Relaxed structures from a DFT study of these cases:
- B on Si's site with added H near the interface of SiO2 on Si(001) (model 3)
- B on Si's site near the interface of SiO2 on Si(001) (model 3)

They can include metastable forms and reference structures, such as a clean host or a free molecule. Learned potentials proposed many of the starting structures, and made any amorphous part.

A periodic cell (BH7O69Si132, charge -1, net moment 1 μB), relaxed in r2SCAN:
209
Lattice="10.8886 0 0 0 10.8886 0 0.5359 0.1607 30.0152" pbc="T T T"
O 2.816 8.184 0.143
O 8.32 2.694 0.241
Si 4.418 4.1 0.632
Si 1.66 7.092 0.599
Si 3.938 9.306 0.62
Si 1.298 1.289 0.716
Si 9.154 9.101 0.75
Si 7.253 1.551 0.776
Si 9.431 3.771 0.825
Si 7.463 7.378 0.772
Si 2.828 5.403 1.844
Si 5.583 8.206 1.945
Si 2.838 0.028 1.969
Si 8.329 5.514 1.973
Si 0.103 8.201 1.973
Si 5.686 2.765 2.064
Si 8.307 10.84 2.106
Si 0.043 2.614 2.172
Si 4.234 1.379 3.335
Si 1.496 4.078 3.322
Si 4.228 6.757 3.267
Si 6.992 4.16 3.41
Si 9.727 6.782 3.38
Si 1.466 9.563 3.354
Si 6.848 9.558 3.418
Si 9.637 1.266 3.528
Si 2.862 8.149 4.647
Si 2.863 2.733 4.7
Si 0.174 5.426 4.744
Si 5.565 5.465 4.734
Si 8.291 8.157 4.695
Si 5.54 0.037 4.775
Si 8.301 2.736 4.775
Si 0.154 10.844 4.825
Si 1.513 1.371 6.107
Si 6.92 1.389 6.126
Si 4.215 4.089 6.09
Si 9.693 4.073 6.117
Si 1.527 6.81 6.078
Si 6.944 6.818 6.095
Si 4.184 9.515 6.079
Si 9.636 9.488 6.118
Si 0.136 8.139 7.45
Si 5.579 8.187 7.447
Si 0.149 2.711 7.484
Si 5.567 2.744 7.476
Si 8.309 5.435 7.453
Si 2.87 5.455 7.464
Si 2.849 10.882 7.463
Si 8.29 10.888 7.462
Si 9.659 1.341 8.839
Si 4.207 1.371 8.816
Si 1.51 4.082 8.829
Si 6.952 4.083 8.837
Si 4.246 6.815 8.827
Si 9.675 6.785 8.819
Si 1.48 9.515 8.816
Si 6.911 9.557 8.837
Si 8.286 8.157 10.142
Si 2.879 2.735 10.197
Si 8.291 2.697 10.207
Si 11.031 5.423 10.183
Si 5.607 5.455 10.194
Si 2.869 8.181 10.173
Si 5.55 10.936 10.203
Si 11.019 10.864 10.195
Si 1.514 1.352 11.528
Si 9.659 4.074 11.549
Si 1.544 6.77 11.515
Si 9.616 9.497 11.522
Si 6.882 1.393 11.615
Si 4.262 4.095 11.569
Si 6.95 6.832 11.56
Si 4.186 9.584 11.56
Si 11.014 8.095 12.792
Si 11.047 2.701 12.864
Si 8.283 5.419 12.906
Si 2.944 5.469 12.931
Si 5.565 8.22 12.869
Si 8.204 10.811 12.883
Si 2.843 10.939 12.975
Si 5.582 2.821 13.05
Si 9.576 1.338 14.097
Si 1.404 9.455 14.147
Si 1.596 4.021 14.201
Si 9.847 6.604 14.15
Si 4.306 6.894 14.307
Si 6.831 9.523 14.35
Si 4.206 1.433 14.408
Si 6.923 4.278 14.455
H 8.909 7.461 15.251
Si 10.792 10.713 15.403
Si 8.35 2.736 15.532
Si 2.797 8.218 15.541
Si 11.147 5.32 15.568
Si 3.061 3 15.742
Si 5.553 10.927 15.728
Si 5.818 5.927 15.9
Si 7.783 8.308 16.124
O 0.996 0.783 16.173
Si 10.101 3.634 16.8
Si 7.24 1.237 16.939
Si 4.175 4.694 16.89
Si 1.739 6.596 16.865
Si 4.034 9.591 16.955
Si 9.27 9.82 17.004
Si 0.812 1.98 17.245
O 2.322 2.585 17.2
O 2.937 5.638 17.439
B 6.74 7.147 17.386
O 8.406 0.235 17.528
H 3.146 10.487 17.751
O 0.946 7.222 18.14
O 6.662 2.076 18.208
O 4.844 4.001 18.203
H 9.711 4.073 18.157
Si 5.435 8.344 18.338
O 9.989 9.13 18.313
O 0.352 1.247 18.608
O 7.422 4.573 18.756
O 9.373 6.559 18.808
Si 6.223 3.49 18.856
Si 7.764 6.184 18.928
Si 10.51 7.707 18.916
O 6.054 9.65 19.215
O 4.704 7.438 19.528
Si 10.92 1.162 20.174
O 5.84 3.192 20.387
O 10.98 8.027 20.439
O 9.324 1.075 20.501
O 4.767 0.78 20.636
O 7.553 6.389 20.58
Si 5.668 10.321 20.642
O 0.696 10.673 20.734
O 0.643 2.493 20.826
O 3.258 2.857 21.029
Si 4.502 7.647 21.117
Si 4.76 2.305 21.189
O 1.593 4.867 21.442
Si 10.93 9.339 21.383
O 7.04 10.761 21.367
O 2.985 7.213 21.493
O 4.823 9.203 21.476
Si 8.589 0.154 21.623
Si 1.807 3.251 21.63
O 9.363 9.625 21.692
O 5.47 6.724 22.028
Si 6.975 6.138 22.074
Si 2.321 6.005 22.33
O 6.966 4.577 22.564
O 5.265 2.468 22.73
O 0.822 9.067 22.766
O 8.741 0.897 23.045
O 3.491 5.202 23.114
O 1.616 2.761 23.157
O 7.758 6.946 23.261
Si 6.235 3.496 23.534
O 1.341 6.603 23.467
H 2.09 3.204 23.867
Si 0.679 7.992 23.956
O 10.03 7.708 24.27
O 7.268 2.588 24.39
Si 8.1 1.203 24.481
O 5.371 4.324 24.634
Si 3.96 5.094 24.643
Si 8.567 7.196 24.637
O 7.162 10.83 24.937
O 2.793 4.195 25.339
O 4.087 6.552 25.318
O 1.37 8.566 25.284
O 9.337 1.421 25.505
O 8.682 5.804 25.485
O 7.924 8.356 25.588
O 5.421 8.837 25.736
H 2.835 10.553 25.849
Si 6.877 9.553 25.903
O 0.777 2.685 26.165
Si 4.551 7.642 26.422
Si 2.145 9.397 26.43
Si 10.167 2.226 26.625
Si 2.058 3.554 26.625
O 9.36 3.601 26.953
Si 8.97 5.182 26.953
O 3.243 8.357 27.063
O 3.134 2.594 27.352
O 5.309 4.133 27.414
O 6.951 10.149 27.421
O 5.414 6.818 27.533
O 1.092 9.937 27.541
O 1.651 4.767 27.604
O 10.201 6.016 27.639
O 5.4 1.423 27.73
O 7.621 5.351 27.824
O 10.358 1.181 27.86
Si 4.594 2.796 28.012
Si 6.037 5.429 28.095
Si 6.17 0.202 28.485
Si 0.575 5.521 28.541
Si 11.035 10.763 28.562
O 9.93 9.748 29.189
O 1.362 6.721 29.288
O 5.104 10.168 29.289
H 7.716 7.298 29.353
O 7.221 0.898 29.49
O 4.453 3.086 29.601
O 10.882 4.448 29.592
O 5.78 5.34 29.701
H 2.369 2.412 29.764
O 0.99 0.348 29.853

A periodic cell (BH7O69Si132, charge -1, net moment 1 μB), relaxed in r2SCAN:
209
Lattice="10.8886 0 0 0 10.8886 0 0.5359 0.1607 30.0152" pbc="T T T"
O 2.809 8.203 0.146
O 8.313 2.713 0.241
Si 4.411 4.114 0.62
Si 1.654 7.108 0.6
Si 3.935 9.323 0.619
Si 1.294 1.307 0.71
Si 9.151 9.12 0.748
Si 7.247 1.565 0.772
Si 9.425 3.789 0.824
Si 7.456 7.398 0.773
Si 2.821 5.417 1.842
Si 5.575 8.224 1.95
Si 2.832 0.048 1.967
Si 8.321 5.534 1.973
Si 0.094 8.218 1.976
Si 5.676 2.782 2.058
Si 8.299 10.858 2.107
Si 10.923 2.629 2.171
Si 4.223 1.401 3.337
Si 1.483 4.098 3.324
Si 4.216 6.776 3.27
Si 6.978 4.181 3.408
Si 9.709 6.806 3.389
Si 1.456 9.585 3.354
Si 6.836 9.581 3.423
Si 9.624 1.288 3.531
Si 2.849 2.754 4.706
Si 0.159 5.448 4.749
Si 5.553 5.485 4.738
Si 2.848 8.17 4.651
Si 8.273 8.182 4.712
Si 5.526 0.059 4.781
Si 8.285 2.759 4.777
Si 0.142 10.866 4.829
Si 1.496 1.394 6.115
Si 6.905 1.416 6.131
Si 4.2 4.114 6.095
Si 9.672 4.097 6.121
Si 1.511 6.835 6.085
Si 6.92 6.841 6.11
Si 4.166 9.537 6.086
Si 9.624 9.517 6.131
Si 11.017 2.735 7.492
Si 5.55 2.769 7.483
Si 2.852 5.479 7.471
Si 8.291 5.461 7.463
Si 5.546 8.207 7.469
Si 11.009 8.165 7.464
Si 2.83 10.904 7.473
Si 8.276 10.923 7.474
Si 4.188 1.397 8.823
Si 1.491 4.107 8.833
Si 6.93 4.113 8.848
Si 9.656 6.813 8.833
Si 1.459 9.544 8.837
Si 6.898 9.581 8.837
Si 9.639 1.381 8.864
Si 4.201 6.842 8.859
Si 5.536 0.069 10.201
Si 8.273 2.747 10.235
Si 2.849 2.755 10.203
Si 11.018 5.45 10.197
Si 5.582 5.482 10.212
Si 2.818 8.204 10.223
Si 8.27 8.189 10.155
Si 10.995 10.892 10.22
Si 1.489 1.38 11.556
Si 6.87 1.414 11.611
Si 4.222 4.118 11.572
Si 9.652 4.123 11.579
Si 1.477 6.796 11.585
Si 6.939 6.859 11.569
Si 9.601 9.519 11.554
Si 4.179 9.607 11.566
Si 11.022 2.739 12.899
Si 8.308 5.507 12.95
Si 10.904 8.091 12.907
Si 5.562 8.252 12.883
Si 8.19 10.849 12.903
Si 5.553 2.82 13.024
Si 2.918 5.491 12.952
Si 2.832 10.949 12.979
Si 9.578 1.348 14.132
Si 1.54 4.085 14.243
Si 1.408 9.454 14.15
Si 4.305 6.912 14.308
Si 4.203 1.429 14.401
Si 6.907 4.286 14.371
Si 6.888 9.496 14.37
Si 9.572 6.834 14.45
Si 10.835 10.738 15.411
Si 11.077 5.405 15.613
Si 2.796 8.211 15.558
Si 8.281 2.822 15.693
Si 3.057 3.015 15.734
Si 5.553 10.912 15.725
Si 5.852 5.924 15.855
Si 8.077 8.076 15.903
O 1.059 0.803 16.156
H 7.493 3.815 16.628
Si 10.165 3.641 16.838
Si 4.232 4.676 16.853
Si 1.773 6.571 16.902
Si 9.345 9.717 16.935
Si 7.241 1.149 16.99
Si 4.078 9.547 16.958
Si 0.866 1.983 17.246
O 2.379 2.582 17.218
B 6.888 7.11 17.307
O 2.988 5.603 17.43
O 8.354 10.928 17.46
H 3.222 10.416 17.82
O 4.952 3.917 18.102
H 9.792 4.013 18.22
O 1.036 7.185 18.216
O 6.749 1.959 18.325
Si 5.566 8.321 18.274
O 10.04 9.062 18.277
O 0.376 1.232 18.591
O 9.449 6.497 18.827
Si 6.283 3.422 18.863
O 7.48 4.516 18.859
Si 7.834 6.13 18.928
Si 10.564 7.666 18.935
O 6.112 9.652 19.167
O 4.84 7.385 19.455
Si 10.922 1.152 20.154
O 5.795 3.196 20.377
O 9.322 1.053 20.464
O 10.991 8.022 20.463
O 4.782 0.759 20.612
O 7.609 6.402 20.575
Si 5.69 10.305 20.594
O 0.702 10.671 20.726
O 0.623 2.488 20.816
O 3.237 2.799 21.048
Si 4.555 7.608 21.032
Si 4.752 2.278 21.184
O 1.608 4.853 21.407
O 3.031 7.165 21.379
O 4.836 9.17 21.392
Si 10.939 9.344 21.39
O 7.045 10.739 21.354
Si 8.591 0.15 21.605
Si 1.79 3.238 21.624
O 9.374 9.628 21.703
O 5.498 6.706 21.988
Si 7.005 6.129 22.055
Si 2.355 6 22.268
O 6.984 4.566 22.544
O 5.277 2.45 22.72
O 0.832 9.093 22.777
O 8.736 0.92 23.014
O 3.509 5.2 23.08
O 1.571 2.783 23.159
O 7.762 6.938 23.26
O 1.392 6.627 23.404
Si 6.242 3.491 23.515
H 2.048 3.232 23.863
Si 0.701 7.984 23.937
O 10.058 7.659 24.244
O 7.274 2.594 24.386
Si 8.114 1.215 24.461
O 5.373 4.321 24.611
Si 3.968 5.104 24.612
Si 8.583 7.19 24.626
O 7.188 10.837 24.928
O 2.793 4.227 25.325
O 4.107 6.563 25.285
O 1.374 8.533 25.287
O 9.36 1.435 25.476
O 8.675 5.804 25.488
O 7.963 8.37 25.572
O 5.452 8.837 25.716
H 2.819 10.545 25.821
Si 6.904 9.558 25.89
O 0.787 2.706 26.154
Si 4.572 7.646 26.395
Si 2.149 9.385 26.417
Si 10.181 2.233 26.606
Si 2.07 3.574 26.612
O 9.365 3.601 26.949
Si 8.977 5.182 26.952
O 3.268 8.363 27.043
O 3.149 2.608 27.328
O 5.332 4.134 27.404
O 6.96 10.154 27.412
O 5.432 6.818 27.507
O 1.103 9.924 27.537
O 1.666 4.773 27.612
O 10.213 6.018 27.628
O 5.403 1.425 27.725
O 10.373 1.179 27.834
O 7.637 5.353 27.84
Si 4.604 2.803 27.999
Si 6.049 5.434 28.086
Si 6.177 0.205 28.477
Si 0.582 5.53 28.538
Si 11.047 10.766 28.548
O 9.936 9.764 29.188
O 1.361 6.735 29.287
O 5.112 10.174 29.287
H 7.702 7.32 29.355
O 7.225 0.907 29.485
O 4.452 3.098 29.587
O 10.88 4.465 29.594
O 5.77 5.356 29.691
O 1.002 0.364 29.836
H 2.364 2.441 29.768

A periodic cell (BH7O69Si132), relaxed in r2SCAN:
209
Lattice="10.8886 0 0 0 10.8886 0 0.5359 0.1607 30.0152" pbc="T T T"
O 8.299 2.732 0.249
O 2.811 8.219 0.152
Si 4.391 4.083 0.616
Si 1.668 7.12 0.612
Si 3.934 9.338 0.621
Si 1.281 1.286 0.681
Si 9.146 9.097 0.744
Si 7.246 1.573 0.775
Si 7.439 7.4 0.77
Si 9.409 3.794 0.86
Si 2.819 5.417 1.833
Si 5.567 8.235 1.944
Si 2.824 0.062 1.959
Si 8.293 5.542 1.977
Si 0.087 8.216 1.975
Si 5.653 2.765 2.055
Si 8.303 10.858 2.087
Si 10.921 2.616 2.159
Si 4.201 1.409 3.335
Si 1.464 4.109 3.302
Si 4.199 6.79 3.253
Si 1.436 9.604 3.336
Si 6.941 4.192 3.391
Si 9.687 6.818 3.379
Si 6.824 9.601 3.401
Si 9.611 1.292 3.516
Si 2.827 8.188 4.623
Si 2.828 2.776 4.686
Si 8.263 2.774 4.744
Si 0.137 5.46 4.726
Si 5.527 5.506 4.719
Si 8.254 8.206 4.686
Si 5.511 0.073 4.762
Si 0.123 10.88 4.814
Si 1.468 1.424 6.084
Si 6.882 1.442 6.101
Si 4.17 4.144 6.071
Si 9.639 4.122 6.089
Si 1.483 6.859 6.051
Si 6.891 6.873 6.072
Si 9.595 9.542 6.106
Si 4.14 9.559 6.053
Si 2.805 0.047 7.428
Si 8.249 0.064 7.442
Si 5.527 2.803 7.445
Si 2.822 5.512 7.439
Si 8.253 5.498 7.418
Si 5.52 8.237 7.431
Si 10.98 8.191 7.425
Si 10.986 2.769 7.452
Si 4.157 1.435 8.77
Si 9.604 1.427 8.817
Si 1.453 4.145 8.792
Si 6.888 4.166 8.806
Si 9.613 6.848 8.784
Si 4.168 6.884 8.815
Si 1.425 9.584 8.782
Si 6.861 9.616 8.796
Si 5.499 0.115 10.146
Si 2.819 2.792 10.147
Si 10.967 5.488 10.141
Si 8.233 8.225 10.108
Si 10.971 0.056 10.156
Si 8.241 2.809 10.176
Si 5.532 5.527 10.175
Si 2.787 8.256 10.163
Si 1.469 1.421 11.498
Si 6.814 1.501 11.527
Si 4.157 4.16 11.533
Si 9.617 4.166 11.54
Si 1.418 6.856 11.494
Si 6.898 6.898 11.519
Si 9.567 9.588 11.473
Si 4.131 9.668 11.507
Si 11.01 2.776 12.843
Si 10.891 8.181 12.812
Si 5.511 8.308 12.801
Si 8.149 10.948 12.778
Si 2.799 0.12 12.945
Si 2.812 5.549 12.877
Si 8.26 5.54 12.902
Si 5.493 2.87 12.976
Si 9.58 1.371 14.066
Si 1.375 9.514 14.113
Si 1.496 4.1 14.249
Si 4.202 6.957 14.176
Si 6.84 9.634 14.209
Si 6.845 4.315 14.322
Si 9.539 6.944 14.306
Si 4.147 1.504 14.384
Si 10.814 10.774 15.407
Si 8.238 2.776 15.458
Si 2.78 8.277 15.504
Si 11.028 5.583 15.556
Si 5.525 0.089 15.655
Si 5.738 5.989 15.662
Si 8.051 8.242 15.651
Si 3.043 3.098 15.783
O 1.012 0.882 16.149
Si 10.141 3.654 16.376
Si 7.218 1.212 16.913
Si 4.249 4.777 16.887
Si 1.784 6.664 16.893
B 6.796 7.256 16.857
Si 4.07 9.605 16.913
Si 9.287 9.76 16.889
Si 0.799 2.058 17.231
O 2.285 2.698 17.244
O 8.337 0.125 17.407
O 2.971 5.684 17.437
H 7.467 6.514 17.521
H 3.203 10.482 17.754
Si 5.63 8.349 18.115
O 6.743 2.107 18.185
O 5.045 4.138 18.163
O 0.984 7.259 18.172
O 9.902 9.03 18.232
O 11.117 1.375 18.563
Si 6.325 3.502 18.908
O 7.582 4.533 18.984
O 9.47 6.499 19.003
Si 10.537 7.72 18.954
O 6.198 9.659 19.034
O 5.008 7.346 19.288
Si 8.808 5.241 19.81
H 9.852 4.232 19.995
Si 10.936 1.247 20.161
O 5.868 3.12 20.399
O 11.028 8.134 20.44
O 4.805 0.672 20.528
O 9.357 1.195 20.534
Si 5.787 10.262 20.489
O 0.72 10.751 20.683
O 0.738 2.549 20.768
Si 4.8 7.498 20.886
O 3.331 2.754 21.053
Si 4.819 2.165 21.178
O 8.298 5.805 21.237
O 7.105 10.803 21.234
O 3.279 7.094 21.288
O 5.075 9.047 21.303
O 1.764 4.866 21.395
Si 10.966 9.437 21.393
Si 8.609 0.243 21.622
Si 1.902 3.252 21.623
O 5.815 6.528 21.685
O 9.407 9.731 21.708
Si 2.522 6.027 22.229
Si 7.136 5.902 22.353
O 5.329 2.22 22.722
O 0.826 9.158 22.79
O 6.868 4.412 22.918
O 8.664 0.995 23.042
O 1.648 2.786 23.143
O 3.644 5.25 23.105
O 1.517 6.716 23.287
O 7.608 6.879 23.561
Si 6.105 3.238 23.721
H 1.907 3.335 23.891
Si 0.719 7.98 23.895
O 10.077 7.557 24.149
Si 8.118 1.116 24.548
O 7.125 2.384 24.634
Si 3.909 5.025 24.671
O 5.083 3.936 24.762
Si 8.659 7.119 24.765
O 7.331 10.638 24.941
O 2.561 4.363 25.3
O 1.345 8.482 25.286
O 4.253 6.438 25.356
O 9.39 1.394 25.508
O 8.809 5.7 25.547
O 8.13 8.274 25.789
O 5.574 8.719 25.754
H 2.828 10.479 25.785
Si 7.013 9.442 25.986
O 0.786 2.67 26.204
Si 4.646 7.574 26.44
Si 2.169 9.322 26.4
Si 2.052 3.576 26.623
Si 10.193 2.176 26.665
Si 9.042 5.118 27.035
O 3.306 8.301 26.994
O 9.377 3.527 27.059
O 3.241 2.647 27.186
O 5.442 4.129 27.435
O 1.152 9.864 27.548
O 6.993 10.132 27.462
O 5.47 6.806 27.613
O 5.426 1.417 27.717
O 1.715 4.695 27.729
O 10.281 5.974 27.663
O 10.398 1.104 27.866
O 7.707 5.369 27.903
Si 4.647 2.812 27.962
Si 6.119 5.422 28.155
Si 6.186 0.204 28.488
Si 0.63 5.509 28.599
Si 11.078 10.687 28.56
O 9.954 9.686 29.175
O 1.399 6.747 29.292
O 5.105 10.187 29.288
H 7.683 7.343 29.351
O 7.228 0.915 29.492
O 4.406 3.113 29.544
H 2.314 2.387 29.683
O 10.901 4.489 29.673
O 5.826 5.316 29.752
O 1.008 0.281 29.867

A periodic cell (BH7O69Si132), relaxed in r2SCAN:
209
Lattice="10.8886 0 0 0 10.8886 0 0.5359 0.1607 30.0152" pbc="T T T"
O 2.806 8.2 0.147
O 8.31 2.711 0.242
Si 4.407 4.114 0.622
Si 1.65 7.107 0.595
Si 3.929 9.322 0.616
Si 1.289 1.302 0.709
Si 9.143 9.116 0.744
Si 7.244 1.565 0.77
Si 9.422 3.788 0.82
Si 7.452 7.393 0.768
Si 2.818 5.418 1.839
Si 5.573 8.221 1.943
Si 2.829 0.045 1.965
Si 8.318 5.53 1.969
Si 0.091 8.216 1.969
Si 5.674 2.78 2.057
Si 8.297 10.855 2.103
Si 10.924 2.63 2.167
Si 4.223 1.397 3.331
Si 1.484 4.096 3.318
Si 4.216 6.773 3.264
Si 1.454 9.58 3.348
Si 6.978 4.176 3.405
Si 9.71 6.801 3.379
Si 6.836 9.576 3.415
Si 9.626 1.283 3.523
Si 2.848 8.166 4.642
Si 2.849 2.75 4.697
Si 0.159 5.443 4.74
Si 5.552 5.482 4.732
Si 8.275 8.176 4.698
Si 5.527 0.054 4.772
Si 8.287 2.753 4.769
Si 0.141 10.861 4.822
Si 1.499 1.389 6.103
Si 6.907 1.408 6.121
Si 4.2 4.107 6.086
Si 9.677 4.09 6.111
Si 1.513 6.828 6.072
Si 6.926 6.835 6.098
Si 4.168 9.532 6.075
Si 9.623 9.509 6.118
Si 8.293 5.451 7.449
Si 11.011 8.157 7.446
Si 0.134 2.729 7.48
Si 5.552 2.761 7.471
Si 2.853 5.472 7.459
Si 5.555 8.204 7.452
Si 2.834 10.9 7.459
Si 8.276 10.912 7.463
Si 4.192 1.389 8.812
Si 9.642 1.371 8.842
Si 1.497 4.098 8.826
Si 6.933 4.103 8.834
Si 4.215 6.833 8.833
Si 9.659 6.802 8.814
Si 1.461 9.536 8.814
Si 6.897 9.576 8.831
Si 8.271 8.171 10.135
Si 5.537 0.066 10.198
Si 2.865 2.75 10.195
Si 8.27 2.725 10.214
Si 11.016 5.441 10.182
Si 5.583 5.47 10.195
Si 2.841 8.204 10.184
Si 11.003 10.887 10.194
Si 1.502 1.369 11.529
Si 1.525 6.775 11.53
Si 9.597 9.514 11.514
Si 6.868 1.411 11.614
Si 4.244 4.105 11.573
Si 9.653 4.092 11.556
Si 6.933 6.85 11.552
Si 4.175 9.601 11.555
Si 10.988 8.128 12.811
Si 11.036 2.715 12.871
Si 8.25 5.436 12.921
Si 2.929 5.478 12.941
Si 5.542 8.226 12.868
Si 8.199 10.834 12.882
Si 2.834 10.953 12.971
Si 5.567 2.826 13.055
Si 9.569 1.351 14.104
Si 1.57 4.043 14.214
Si 9.812 6.628 14.184
Si 1.411 9.467 14.154
Si 4.293 6.901 14.31
Si 6.826 9.53 14.331
Si 4.192 1.436 14.41
Si 6.913 4.269 14.47
H 8.984 7.476 15.276
Si 10.813 10.742 15.4
Si 8.347 2.734 15.551
Si 11.126 5.335 15.616
Si 2.793 8.222 15.552
Si 5.54 10.934 15.736
Si 3.048 3.012 15.756
Si 5.814 5.935 15.894
Si 7.803 8.308 16.113
O 1.018 0.82 16.154
Si 10.091 3.63 16.832
Si 7.234 1.227 16.949
Si 4.181 4.696 16.897
Si 1.746 6.606 16.894
Si 4.029 9.59 16.967
Si 9.322 9.82 17.001
O 2.322 2.606 17.221
Si 0.817 1.987 17.26
O 2.946 5.643 17.446
B 6.777 7.154 17.364
O 8.371 0.175 17.506
H 3.146 10.483 17.771
O 6.689 2.07 18.226
O 4.86 3.982 18.187
H 9.706 4.064 18.19
O 0.968 7.225 18.175
Si 5.458 8.364 18.335
O 10.012 9.123 18.31
O 0.341 1.217 18.593
O 7.425 4.585 18.733
O 9.387 6.563 18.806
Si 6.237 3.489 18.861
Si 7.781 6.186 18.941
Si 10.525 7.708 18.944
O 6.07 9.672 19.194
O 4.754 7.428 19.507
Si 10.928 1.16 20.173
O 5.852 3.211 20.39
O 9.332 1.079 20.498
O 10.976 8.037 20.464
O 4.787 0.798 20.62
O 7.565 6.386 20.581
Si 5.678 10.336 20.632
O 0.707 10.677 20.737
O 0.665 2.503 20.784
O 3.272 2.868 21.021
Si 4.515 7.648 21.098
Si 4.771 2.318 21.192
O 1.601 4.875 21.424
O 4.821 9.21 21.437
Si 10.94 9.353 21.409
O 7.052 10.757 21.356
O 2.997 7.209 21.45
Si 8.595 0.169 21.632
Si 1.815 3.26 21.615
O 9.375 9.645 21.715
O 5.483 6.738 22.016
Si 6.983 6.145 22.084
Si 2.332 6.013 22.312
O 6.968 4.586 22.57
O 5.278 2.474 22.73
O 0.837 9.084 22.784
O 8.728 0.932 23.04
O 1.608 2.762 23.135
O 3.502 5.215 23.1
O 7.763 6.961 23.26
O 1.358 6.618 23.448
Si 6.236 3.507 23.546
H 2.062 3.207 23.858
Si 0.69 7.994 23.964
O 10.04 7.699 24.26
O 7.266 2.605 24.408
Si 8.097 1.219 24.488
O 5.362 4.334 24.634
Si 3.952 5.108 24.637
Si 8.573 7.206 24.64
O 7.162 10.842 24.932
O 2.777 4.213 25.323
O 4.08 6.564 25.312
O 1.371 8.553 25.301
O 9.338 1.427 25.506
O 8.671 5.813 25.487
O 7.939 8.375 25.583
O 5.429 8.84 25.723
H 2.823 10.559 25.84
Si 6.88 9.563 25.898
O 0.773 2.699 26.157
Si 4.554 7.653 26.416
Si 2.146 9.403 26.434
Si 10.167 2.237 26.624
Si 2.054 3.568 26.616
O 9.357 3.61 26.953
Si 8.966 5.19 26.953
O 3.255 8.375 27.066
O 3.134 2.608 27.338
O 5.311 4.144 27.412
O 6.945 10.159 27.417
O 5.419 6.828 27.524
O 1.096 9.943 27.549
O 1.651 4.776 27.604
O 10.199 6.027 27.634
O 5.395 1.434 27.728
O 7.623 5.36 27.834
O 10.362 1.193 27.86
Si 4.59 2.808 28.004
Si 6.037 5.44 28.092
Si 6.165 0.213 28.48
Si 0.572 5.533 28.535
Si 11.033 10.773 28.561
O 9.922 9.76 29.186
O 1.357 6.735 29.284
O 5.1 10.181 29.289
H 7.702 7.312 29.351
O 7.215 0.908 29.489
O 4.44 3.099 29.595
O 10.877 4.467 29.593
O 5.77 5.356 29.699
H 2.357 2.423 29.754
O 0.978 0.354 29.862
